Calculated properties

With HSE06, we obtain for Gd6O(CO3)6(OH)4 in P3, no. 143 a computed Eg^dir of 6.03 eV.
Calculations on the (001) surface of La2CuN3 in Immm with r²SCAN+rVV10 yield a work function of 2.68 eV.
With r2SCAN, we obtain for Pd2Cu3Hg2 in Cmmm, no. 65 a computed band-gap energy of 0.00 eV.
Calculations on Mo6N7(111) in Fm-3m, no. 225 with r2SCAN yield a surface formation energy of 1.37 J/m^2.
With r2SCAN, we obtain for La2ON in R-3m a B0 of 132 GPa.
With r2SCAN, we obtain for TaPt2 in Immm, no. 71 a ΔHf of -0.80 eV atom⁻¹.
With HSE06, we obtain for PdHf3V8O24 in P-1, no. 2 a calculated density of 4.88 g/cm³.
With r2SCAN, we obtain for Zr3Ru2OsB3(201) in P2/m, no. 10 a surface formation energy of 2.94 J/m^2.
Calculations on Pt2PdSi(011) in Pnma, no. 62 with r2SCAN yield a work function of 5.00 eV.
Calculations on LiCuMgSnS4 in Pc, no. 7 with HSE06 yield a computed band-gap energy of 2.24 eV.
With r2SCAN, we obtain for Au3Zn in R-3m a calculated density of 16.25 g/cm³, an atomization energy per atom of 3.03 eV atom⁻¹ and a N(EF) of 0.246 per eV per atom.
Calculations on Ba2LaCu4Au in R-3m with r2SCAN yield an elastic shear modulus of 15 GPa and an elastic modulus of 39 GPa.
With r²SCAN, with faces that a learned potential relaxed and DFT didn't, we obtain for CaEr3Co7Si7 in P4/nmm, no. 129 a nanoparticle formation energy ΔEf at a size of 5 nm, using slab models relaxed only with a machine-learned interatomic potential of -0.543 eV atom⁻¹.
Calculations on Mn5GeB2 in I4/mcm with revTPSS yield a volume of 10.1 Å³/atom.
Calculations on LiNi2MnO4 in Cmmm, no. 65 with r²SCAN+U yield an elastic shear modulus of 92 GPa and an elastic modulus of 234 GPa.
With r2SCAN, we obtain for MgIr3O6 in P2_1, no. 4 a ΔHf of -1.08 eV atom⁻¹.
Calculations on Zn3BeO4 in Pmn2_1, no. 31 with r2SCAN yield a calculated density of 5.41 g/cm³, a decomposition energy ΔEd (compound minus competing phases) of 23 meV per atom and an atomization energy per atom of 4.40 eV atom⁻¹.
With r2SCAN, we obtain for BaLaAu2Zn in Pmmn an elastic shear modulus of 10 GPa and an elastic modulus of 29 GPa.
With r2SCAN, we obtain for BaSrScGaSnO3(211) in Pbcm, no. 57 a surface formation energy of 0.67 J/m^2.
Calculations on V3Ru2Au2 in I4/mmm, no. 139 with r2SCAN yield a B0 of 181 GPa.
Calculations on Ca4Mg5Rh2O4 in I4/mmm, no. 139 with r²SCAN+rVV10 yield an elastic shear modulus of 59 GPa and an elastic modulus of 145 GPa.
Calculations on a neutral Fe vacancy in VWMn2Fe2AlSi in P-4m2 with r2SCAN yield a M_tot(with vacancy) − M_tot(pristine) of 0.00 μ_B.
With r2SCAN, we obtain for AgZn2InS4 in I-42m, no. 121 a magnetic moment of 0.00 μ_B/atom.
Calculations on LuTiSi(001) in I4/mmm, no. 139 with PBEsol yield a work function of 3.17 eV.